Calculated properties

Q: What does r2SCAN meta-GGA give for CdZn3SeTe3 (R3m) (at 2 GPa) (remark: without LO-TO splitting)?
A: The highest optical phonon frequency at Γ is 228 cm^-1.

Task: estimate the DFT (PBEsol) result for Ga5N3P2 (R3m) (remark: without LO-TO splitting).
Answer: highest optical phonon frequency at Γ 635 cm^-1